Simulation summary

AgF6Se (space group Fm-3m) / DFT (r2SCAN) / average net Bader charge per Ag atom 1.09 e / average net Bader charge per Se atom 2.63 e / average net Bader charge per F atom -0.62 e
CeS4Th (space group P4/mmm) / DFT (r2SCAN) / average net Bader charge per Ce atom 2.00 e / average net Bader charge per Th atom 2.41 e / average net Bader charge per S atom -1.10 e
CaO7Si2Ti (space group C2) / DFT (r2SCAN) / average net Bader charge per Ca atom 1.63 e / average net Bader charge per Ti atom 2.43 e / average net Bader charge per Si atom 3.32 e / average net Bader charge per O atom -1.53 e
BaZnSnF6 (space group P3) / DFT (r2SCAN) / average net Bader charge per Ba atom 1.75 e / average net Bader charge per Zn atom 1.49 e / average net Bader charge per Sn atom 1.61 e / average net Bader charge per F atom -0.81 e
S2Sb5Se5 (space group C2/m) / r2SCAN+rVV10 / average net Bader charge per Sb atom 1.03 e / average net Bader charge per Se atom -0.69 e / average net Bader charge per S atom -0.84 e
La6P2SSe3 (space group C2/m) / r2SCAN+rVV10 / average net Bader charge per La atom 1.61 e / average net Bader charge per P atom -1.88 e / average net Bader charge per Se atom -1.44 e / average net Bader charge per S atom -1.56 e
AgCl6HPb2 (space group P2_1/c) / r2SCAN+rVV10 / average net Bader charge per Ag atom 0.64 e / average net Bader charge per Pb atom 1.36 e / average net Bader charge per H atom 0.40 e / average net Bader charge per Cl atom -0.63 e
Ag2Ga3 (space group Fdd2) / DFT (r2SCAN) / average net Bader charge per Ag atom -0.23 e / average net Bader charge per Ga atom 0.15 e